1. bare copper(111), reaction Ru(tmm)(CO)3 → Ru(tmm)(CO)2* + CO* (Ru(tmm)(CO)3 = tricarbonyl(trimethylenemethane)ruthenium) at a full inhibitor layer of aniline (bound by aniline → C6H6N* + ½ H2; 5.4 per nm²), slab cell with a surface area of 1.48 nm²: optB88-vdW//r²SCAN+rVV10 (remark: not checked against measurements; a surface atom is drawn up, over an unknown barrier) reaction energy (from the separated reactants to the adsorbed products) 1.35 eV
2. cubic indium oxide, Sn$_{\mathrm{In}}$ defect, most stable configuration of each charge state: HSE (remark: not checked against measurements) change in formation energy at a hydrostatic volume change of -1.5% (charge +1, Fermi level at the valence band top) -32 meV, change in formation energy at a hydrostatic volume change of +1.5% (charge +1, Fermi level at the valence band top) 31 meV, change in formation energy at -2% biaxial strain in the (001) plane in the most favourable orientation (charge +1, Fermi level at the valence band top) -3 meV, change in formation energy at +2% biaxial strain in the (001) plane in the most favourable orientation (charge +1, Fermi level at the valence band top) 77 meV, change in formation energy at -1% strain under uniaxial stress along [110] in the most favourable orientation (charge +1, Fermi level at the valence band top) -11 meV, change in formation energy at +1% strain under uniaxial stress along [110] in the most favourable orientation (charge +1, Fermi level at the valence band top) 1 meV
3. fragmentation of gaseous Se(SiH$_3$) into Se⁻ and SiH$_3$ upon electron attachment: r²SCAN-D4//ωB97X-D3(BJ) (remark: not checked against measurements) thermochemical threshold energy at 0 K 1.10 eV
4. wurtzite-structure GaN with 25% of its cation sites occupied by Sc, ε = 0% (biaxial), (0001) film, Ga$_{36}$Sc$_{12}$N$_{48}$ SQS supercell, collective wurtzite-to-wurtzite inversion via the layered-hexagonal geometry: LDA spontaneous polarization (half the charge switched along c) 123.6 μC/cm²
5. electron-induced dipolar dissociation of gaseous IrFCl into Cl⁻ and IrF⁺: CCSD(T)//ωB97X-D3(BJ) (remark: not checked against measurements) thermochemical threshold energy at 0 K 9.97 eV
6. gas-phase ion-pair formation e⁻ + Al(NEtMe)2 → Al(NEtMe)⁺ + NEtMe⁻ + e⁻: PBE0-D3(BJ)//ωB97X-D3(BJ) (remark: not checked against measurements) thermochemical threshold energy at 0 K 9.06 eV
7. InGaZnO$_4$ (amorphous), Ga atom (bonded to 4 O; 2.80 Å from the defect) at interstitial H (charge +1; as a hydroxyl; nearest metals Ga at 2.4 Å, In at 2.6 Å, Ga at 2.8 Å, Ga at 2.9 Å and Zn at 3.0 Å): LAK on r²SCAN geometries (remark: such values missed their lab check; a learned potential made the glass; includes a lasting rearrangement of the glass) quadrupole coupling C_Q of ⁷¹Ga 22.2 MHz
8. gas-phase reaction Cu(hfac)2(thf) → Cu(hfac)2 + THF, hfac: hexafluoroacetylacetonato, thf: tetrahydrofuran: ωB97M(2)//PBE0-D3(BJ) (remark: this method missed its lab check) bond dissociation enthalpy at 298 K 64.3 kJ/mol
9. the reaction CH3Cl* → CH3* + Cl* on Si-terminated NiSi2(111): rev-vdW-DF2 C-Cl distance in the transition state (breaking bond) 2.32 Å, magnitude of the transition state's imaginary frequency (rigid slab) 360 cm-1, net Bader charge on the adsorbate in the transition state -0.35 e, zero-point correction to the forward barrier -0.07 eV
10. unsupported 14-cation-layer slab model of the (01$\bar{1}$2) surface of α-Ga$_2$O$_3$ (corundum, R$\bar{3}$c), clean slab, indexed to a 5.0 × 5.0 × 13.4 Å bulk cell: r²SCAN+rVV10 (remark: this method missed its lab check) change from the bulk in the spacing between cation layers 7 and 8 (counted from the surface, mean of both faces) -0.3 %
11. HfO$_2$/Si(001), O atom (bonded to 1 Si at 1.61 Å and 1 Hf at 1.98 Å with an angle of 171°; 1.0 Å into the amorphous HfO2 from the interface) in a stack: HSE (remark: one small model of the interface) intrinsic-atomic-orbital (IAO) charge of O (ground state) -0.84 e
12. a shorted capacitor of polar (Pca21) Hf0.5Zr0.5O2 (001) between Ta-ended TaC(111) electrodes, 8 cation planes thick, ordered alloy, rock-salt TaC strained to fit the film, abrupt single-domain model, polarization counted from cubic fluorite: r²SCAN+rVV10 (remark: not checked against measurements) out-of-plane electric field in the film (negative if it opposes the polarization) 3.3 MV/cm
13. amorphous phase of Y$_2$Si$_2$O$_7$, reaction Si-O + H2O → Si-OH + H-O of one molecule with one Si-O bond, at one 1.62 Å bond picked for a low transition state, with the attacked Si bonded to 4 O, and the leaving O to 1 Si and 2 Y at angles of 94° and 126° to the bond, in the product: r²SCAN+rVV10 (remark: a learned potential made the glass; other bonds change too; the attacked bond doesn't fully break) distance from the attacked Si to the leaving O 1.74 Å, distance from the attacked Si to the molecule's O 1.83 Å, distance from the molecule's O to the transferred H 2.04 Å, distance from the leaving O to the transferred H 0.97 Å
14. gaseous Si(nPr)Cl2⁻, singlet, anion of: dichloro(propyl)silicon: ωB97X-D3(BJ) Hirshfeld charge on the Si atom -0.07 e, Hirshfeld charge on the propyl ligand -0.30 e, Hirshfeld charge on each Cl atom -0.32 e
15. reaction Ru(Me-amd)2(CO)2* + O* → Ru(CH3NC(CH3)NCH2)(Me-amd)(CO)2* + OH* on Ru(10-15), Me-amd: N,N'-dimethylacetamidinate: rev-vdW-DF2 C-H distance in the transition state (breaking bond) 1.52 Å, H-O distance in the transition state (forming bond) 1.13 Å, magnitude of the transition state's imaginary frequency (rigid slab) 1099 cm-1, net Bader charge on the adsorbate in the transition state -1.71 e, zero-point correction to the forward barrier -0.14 eV
16. Cu_5 cluster on H-terminated Si$_{0.5}$Ge$_{0.5}$(100)-(2×1) (one H per dimer atom), lowest-energy flat-lying configuration: r²SCAN+rVV10 shortest Cu-Cu distance within the cluster 2.34 Å, shortest distance to a surface H atom 1.63 Å, net Bader charge on the cluster 0.19 e, net Hirshfeld spin moment on the cluster 0.0 μB, adhesion energy against the free cluster frozen in this shape (positive if bound) 5.02 eV